Crystal & Symmetry & Functional & DOS(E_F) [per eV per atom] \\
\hline
Ga1 Y1 & Pm-3m & DFT (r2SCAN) & 0.38 \\
Ga3 Mn1 Pd6 & P2_1/m & DFT (r2SCAN) & 0.32 \\
CaNiP2 & I-4m2 & DFT (r2SCAN) & 0.52 \\
Au1 Cu3 Pd2 & Cmmm & DFT (r2SCAN) & 0.24 \\
Ag1 Ce1 Mg1 & P-62m & DFT (r2SCAN) & 0.87 \\
Ge3 Ir1 La2 & P6/mmm & DFT (r2SCAN) & 0.45 \\
Ir5 Mn1 Sc6 & Cmmm & DFT (r2SCAN) & 0.30 \\
Co1 Ir2 W1 & Amm2 & DFT (r2SCAN) & 0.50 \\
Au5 Ba2 Ga2 & P4/mmm & DFT (r2SCAN) & 0.33 \\
Hf2 Te3 & P2_1/m & r²SCAN+rVV10 & 0.20 \\
Ni3Cu3Zn2B & P-62m & DFT (r2SCAN) & 0.39 \\
Ga4 Pt1 Rh1 Sr2 & Amm2 & DFT (r2SCAN) & 0.46 \\
Hf3SnB & Cmcm & DFT (r2SCAN) & 0.45 \\
Mg6 Sc1 Y2 & P6/mmm & DFT (r2SCAN) & 0.83 \\
Ni5 Zn2 & Cccm & DFT (r2SCAN) & 0.88 \\
La2AlSi & P21/m & DFT (r2SCAN) & 0.41 \\